First-principles data

a fit to the RPA's screening (on r2SCAN's bands) run on HfZrO4 [P21, no. 4] finished: inverse screening radius = 1.50 Å⁻¹
HSE06+D3 run on CdGaPS [R3m, no. 160] finished: computed direct gap Eg^dir = 2.33 eV, computed band gap in the presence of spin-orbit coupling = 2.30 eV, ρ_calc = 4.67 g cm⁻³, decomposition energy (negative if stable) = 37 meV/atom
r2SCAN run on Ba2Sr2Be2(CN2)3N2 [P4/mbm, no. 127] finished: net magnetization = 0.00 μB per atom
r2SCAN run on SiAsH [P3m1], (11-20) surface finished: surface formation energy = 0.63 J/m²
PBEsol run on TlSnNb2S4 [P-3m1, no. 164] finished: net magnetization = 0.00 μB per atom
r2SCAN run on maleevite (BaSi2B2O8), (100) surface plane finished: surface formation energy = 0.63 J/m²
learned potential, on a structure that it relaxed and DFT didn't run on BaTiO3(010) [Amm2, no. 38] finished: ΔE_F* (MLFF energy and relaxation, not DFT-relaxed) = 0.30 eV
r2SCAN run on WMoO6 [P3m1] finished: ρ_calc = 5.11 g cm⁻³, decomposition energy (negative if stable) = 30 meV/atom, atomization energy per atom = 5.99 eV atom⁻¹
r2SCAN run on BaYScTe4 [Pnma] finished: cell volume per atom = 34.2 Å³/atom
r2SCAN+rVV10 run on PoS [Cccm, no. 66] finished: bulk elastic modulus = 47 GPa
r2SCAN run on orthorhombic NdCoO3(012) [Pnma, no. 62], ISPIN = 1 finished: surface formation energy = 1.95 J/m²
r2SCAN run on RaO2 [I4/mmm, no. 139] finished: ρ_calc = 7.89 g cm⁻³, decomposition energy (negative if stable) = -202 meV/atom, atomization energy per atom = 4.35 eV atom⁻¹